DFT results

Formula  Space group  Case  Functional  Vacuum work function [eV]
Pd₂Te₃  R3̄m  (0001) face  r2SCAN+rVV10  4.87
Al₂CNb₃  P4₁32  (110) face  r2SCAN  4.06
Cu₂In₂La  C2/m  (010) face  PBEsol  3.81
Al₇La₂  P3̄m1  (202̄1) face  r2SCAN  3.66
KS₆Ta₃  P6̄2m  (0001) face  r2SCAN  2.18
C₂OTa₃  C2/m  (201̄) face  r2SCAN  5.11
TlMn2Se4  P2/m  (001) surface  r2SCAN  3.81
TiAsTe  Immm  (011) surface  r2SCAN+rVV10  4.99